CdTi₂N₂ (P4mm) | revPBE | mean density of states in a window of roughly ±0.2 eV centred on E_F: 0.517 states/eV per atom
MoHfLi₂O₆ (C2), biaxial ε_∥ = -2.4%, (010) plane | PET-OMAD-S (machine-learned potential) | total energy per atom referenced to zero strain: 5.676 meV/atom | average in-plane stress (tensile positive): -3.352 GPa